Computed values

RPBE//r2SCAN+rVV10 run on α-cristobalite SiO2(101) with 4.9 single Si-OH groups per nm², etch step (*O)3Si(OH) + HF(g) + NH3(g) → (*O)2SiF(OH) + *OH + NH3(g) (HF breaking the Si-O back bond, with NH3 as the proton's relay), A = 1.63 nm² per surface cell (remark: r2SCAN+rVV10 missed its lab check on barriers; a barrierless path may exist; a better way to the gas may need less; a higher saddle may lie on the way; other bonds change too; the saddle covers only a later part of the step) finished: maximum energy climb along the path through desorption, from any state to a later one = 1.67 eV